Computed values

At the r2SCAN shifted to the HSE06 gap with spin–orbit coupling level, K5TlF6 (C2/m) shows a zero-frequency electronic refractive index of 1.53, a high-frequency dielectric constant ε∞ of 2.33, an index of refraction at 589 nm of 1.55, a long-wavelength birefringence of 0.000, an optical anisotropy Δn (589 nm) of 0.001 and an Abbe number (νd) of 40.

According to r2SCAN shifted to the HSE06 gap, Cs(H2SeO3)(HSeO3) (P1) has a zero-frequency electronic refractive index of 1.72, a high-frequency dielectric constant ε∞ of 2.95, an index of refraction at 589 nm of 1.74, a long-wavelength birefringence of 0.069, an optical anisotropy Δn (589 nm) of 0.075 and an Abbe number (νd) of 43.

According to r2SCAN shifted to the HSE06 gap, Ba16Re6O37 (C2/m) has a zero-frequency electronic refractive index of 2.17, a high-frequency dielectric constant ε∞ of 4.70, an index of refraction at 589 nm of 2.27, a long-wavelength birefringence of 0.030, an optical anisotropy Δn (589 nm) of 0.037 and a threshold energy for direct absorption of 1 per micrometer of 3.28 eV.

According to r2SCAN+U shifted to the HSE06 gap, Ra2NiTe3O12 (R-3m) has a zero-frequency electronic refractive index of 1.93, a high-frequency dielectric constant ε∞ of 3.72, an index of refraction at 589 nm of 1.97, a long-wavelength birefringence of 0.061, an optical anisotropy Δn (589 nm) of 0.068 and an Abbe number (νd) of 28.

At the r2SCAN shifted to the HSE06 gap level, Na4Au2SbP (Amm2) shows a zero-frequency electronic refractive index of 3.49, a high-frequency dielectric constant ε∞ of 12.2, an index of refraction at 589 nm of 3.12, a long-wavelength birefringence of 1.534, an optical anisotropy Δn (589 nm) of 2.331 and a threshold energy for direct absorption of 1 per micrometer of 1.05 eV.

At the r2SCAN shifted to the HSE06 gap level, MgIn2N2 (R-3m) shows a zero-frequency electronic refractive index of 2.89, a high-frequency dielectric constant ε∞ of 8.38, an index of refraction at 589 nm of 3.05, a long-wavelength birefringence of 0.434, an optical anisotropy Δn (589 nm) of 0.298 and a threshold energy for direct absorption of 1 per micrometer of 1.16 eV.

At the r2SCAN shifted to the HSE06 gap level, La3NiSiS7 (P1) shows a zero-frequency electronic refractive index of 2.40, a high-frequency dielectric constant ε∞ of 5.78, an index of refraction at 589 nm of 2.60, a long-wavelength birefringence of 0.031, an optical anisotropy Δn (589 nm) of 0.165 and a threshold energy for direct absorption of 1 per micrometer of 2.23 eV.

According to r2SCAN+rVV10 shifted to the HSE06 gap, Cs2AgBr3Cl (Amm2) has a zero-frequency electronic refractive index of 1.99, a high-frequency dielectric constant ε∞ of 3.95, an index of refraction at 589 nm of 1.81, a long-wavelength birefringence of 0.534, an optical anisotropy Δn (589 nm) of 0.321 and a threshold energy for direct absorption of 1 per micrometer of 1.42 eV.

According to r2SCAN shifted to the HSE06 gap, Ga2O3 (R-3) has a zero-frequency electronic refractive index of 1.89, a high-frequency dielectric constant ε∞ of 3.58, an index of refraction at 589 nm of 1.92, a long-wavelength birefringence of 0.046, an optical anisotropy Δn (589 nm) of 0.048 and an Abbe number (νd) of 48. In the lab, Ga2O3 (C2/m) shows a refractive index of 1.93. In the lab, Ga2O3 (β, C2/m) shows an electronic permittivity of 3.53.

According to r2SCAN shifted to the HSE06 gap, Ga2GeV12S24 (Imm2) has a zero-frequency electronic refractive index of 3.33, a high-frequency dielectric constant ε∞ of 11.1, an index of refraction at 589 nm of 3.75, a long-wavelength birefringence of 0.045, an optical anisotropy Δn (589 nm) of 0.493 and a threshold energy for direct absorption of 1 per micrometer of 1.28 eV.

According to r2SCAN shifted to the HSE06 gap, KLiZnSe2 (I-4m2) has a zero-frequency electronic refractive index of 2.19, a high-frequency dielectric constant ε∞ of 4.81, an index of refraction at 589 nm of 2.31, a long-wavelength birefringence of 0.030, an optical anisotropy Δn (589 nm) of 0.036 and an Abbe number (νd) of 12.

At the r2SCAN shifted to the HSE06 gap with spin–orbit coupling level, BiMgInBr6 (P-31c) shows a zero-frequency electronic refractive index of 2.20, a high-frequency dielectric constant ε∞ of 4.85, an index of refraction at 589 nm of 2.58, a long-wavelength birefringence of 0.028, an optical anisotropy Δn (589 nm) of 0.037 and a threshold energy for direct absorption of 1 per micrometer of 2.15 eV.